## BaO [Fm-3m], on the lattice of SrO
LDA results
effective mass of electrons: 0.45 m_0
observed: unstrained BaO (phase not stated): electron mass = 0.59 m_e (600 K, Hall mobility)

## ZnTe [F-43m]
LDA results
effective mass of electrons: 0.08 m_0
observed: electron mass = 0.122 m_e (cubic)

## K3P [Fm-3m]
r²SCAN+D3(BJ) results
effective mass of electrons: 0.20 m_0

## KNa2CuO2 [I4mm], at 8 GPa
LDA results
remark: doubtful
effective mass of electrons: 0.90 m_0

## Li2Se [Fm-3m], on the lattice of Li2S
PBE results
effective mass of electrons: 0.35 m_0

## 3C-SiC [F-43m], +4.5% biaxial strain in the (110) plane, other dimensions held
LDA results
effective mass of electrons: 0.29 m_0
observed: unstrained SiC (zincblende, F-43m): electron mass = 0.31 m_e

## zinc-blende BeTe, +2% uniaxial strain along [111], other dimensions held
mBJ results
effective mass of electrons: 0.41 m_0

## Mg2BaSb2 [P-3m1]
PBEsol results
effective mass of electrons: 0.32 m_0

## wurtzite AlN [P6_3mc], +2% biaxial strain in the (0001) plane, other dimensions held
PBE+D3(BJ) results
effective mass of electrons: 0.29 m_0

## Mg2SrN2 [P-3m1]
PBEsol results
effective mass of electrons: 0.20 m_0

## YLuO3 [P3m1]
SCAN results
effective mass of electrons: 0.80 m_0

## CdS [P6_3mc], on the lattice of CdSe
PBEsol results
effective mass of electrons: 0.10 m_0
observed: unstrained CdS (hexagonal, P63mc): electron mass = 0.21 m_e